First-principles data

Calculations on the band of the symmetric In-O stretch of OH bonded to In and Zr (mixed with the Zr-O stretch of OH bonded to In and Zr; antisymmetric Zn-O stretch of O bonded to two Zn and Zr; one mode per cell) at the reacting site after the step O-ZrCl3* + H2O → O-ZrCl2(OH)* + HCl (earlier: ZrCl4 binds at O-H and loses Cl as HCl) on a-InGaZnO$_{4}$ terminated by OH at an areal density of 6.9 nm⁻² (simulation cell of 1.2 nm²) with PBEsol (remark: such values missed their lab check in r2SCAN+rVV10; one small patch, and a learned potential made the glass; other bonds also changed, which the equation doesn't show; the product may have lower forms; less sure, as it couples to atoms that were held) yield a wave number (harmonic) of 443 1/cm.
With r2SCAN+rVV10, we obtain for the band of the Si-O stretch of OH bonded to Si (mixed with the motion of the slab's own bonds; the lower in wavenumber of 2 such; 2 modes per cell) at the reacting site after the step O-H* + Si(nPr)(OMe)3 → O-Si(nPr)(OMe)2* + MeOH on α-cristobalite SiO$_{2}$(101) slab bearing 4.9 single silanols (≡Si-OH) per square nanometer of surface (simulation cell of 1.6 nm²) (remark: such values missed their lab check in r2SCAN+rVV10; the product may have lower forms) an intensity-weighted mean harmonic frequency of 907 1/cm and a harmonic frequency with H replaced by D of 915 1/cm.
Calculations on the band of the Si-H stretch of SiH3 bonded to C (2 modes per cell) at the reacting site after the step Si2H6(g) → SiH3* + SiH3* (at the two atoms of one dimer (bare Si and bare C)) on otherwise H-covered Si(001)-2×1 (2.4 nm² cell) with r2SCAN+rVV10 (remark: the product may have lower forms) yield an intensity-weighted mean harmonic frequency of 2196 1/cm, a ν$_{anh}$ (Morse estimate) of 2119 1/cm and a harmonic frequency with H replaced by D of 1572 1/cm.
Calculations on the band of the scissor of CH2 bonded to two C (2 modes per cell) at the reacting site after the step Ru(chd)(CO)3 → Ru(chd)(CO)2* + CO (chd = 1,3-cyclohexadiene) on β-Si$_{3}$N$_{4}$(0001) surface terminated with 6.0 NH$_{2}$ and 6.0 NH per nm² (simulation cell of 1.5 nm²) with r2SCAN+rVV10 (remark: such values missed their lab check in r2SCAN+rVV10; the product may have lower forms) yield an intensity-weighted mean harmonic frequency of 1501 1/cm and a harmonic frequency with H replaced by D of 1100 1/cm.
With r2SCAN+rVV10, we obtain for the band of the antisymmetric C-H stretch of CH3 bonded to N (2 modes per cell) at the reacting site before the step SiMe3* → SiMe2* + Me* (earlier: SiMe3(NMe2) dissociates at its bond to NMe2) on bare Ru(0001) (1.0 nm² cell) (remark: such values missed their lab check in r2SCAN+rVV10) an intensity-weighted mean harmonic frequency of 3012 1/cm, a ν$_{anh}$ (Morse estimate) of 2863 1/cm and a harmonic frequency with H replaced by D of 2233 1/cm.
With rev-vdW-DF2, we obtain for the band of the umbrella of CH3 bonded to O (mixed with the antisymmetric deformation of CH3 bonded to O; 2 modes per cell) at the reacting site after the step O-H* + SiPh(OMe)3 → O-SiPh(OMe)2* + MeOH on hydroxylated α-Al$_{2}$O$_{3}$(0001) surface with 15.3 bridging OH groups per nm² (simulation cell of 1.4 nm²) (remark: such values missed their lab check in r2SCAN+rVV10; the product may have lower forms) an intensity-weighted mean harmonic frequency of 1425 1/cm.